thallium bromide in P6_3/mmc, (10-10) face, film 11.6 angstroms in thickness by HSE06 => calculated direct gap Eg,dir 3.260 eV [experiment: bulk TlBr (Pm-3m): smallest direct gap 3.02 eV]
CdInPS in R3m, (11-20) face, film 4.1 angstroms in thickness by HSE03 => calculated direct gap Eg,dir 2.668 eV
ZrS2I2 in P-1, sheet, 1 layer by r²SCAN+D3(BJ)-ATM => calculated direct gap Eg,dir 1.789 eV
Fr2VOF5 in I4mm, (100) face, film 6.3 angstroms in thickness by HISS+SOC => calculated direct gap Eg,dir 5.798 eV
Na3Ba3AsSb2, (10-10)-oriented film, roughly 7 angstroms thick, using the ordered phase's crystallographic axes, outermost barium atoms replaced by strontium by HSE06 => calculated direct gap Eg,dir 0.590 eV
RaAg2SiSe4 in I222, (001) face, film 12.5 angstroms in thickness by HSE06 => calculated direct gap Eg,dir 1.925 eV
Pt3NiO8 in R-3m, two-dimensional structure, 2 ML by LDA => calculated direct gap Eg,dir 0.769 eV
AcTlSe2 in R-3m, (11-20) face, film 13.5 angstroms in thickness by HSE06 => calculated direct gap Eg,dir 2.320 eV
Sc2Ga3AlN6 in C2/m, (100) face, film 4.5 angstroms in thickness by r2SCAN => calculated direct gap Eg,dir 0.488 eV
Ce2N2Se in P-3m1, (11-20) surface, 3.9 Å film by HSE12 => calculated direct gap Eg,dir 2.984 eV
Rb2PdH2 in I4/mmm by PBEsol => calculated direct gap Eg,dir 1.187 eV
MgPb3SnS5 in R3m, (11-20) face, film 4.0 angstroms in thickness by HSE06 => calculated direct gap Eg,dir 2.615 eV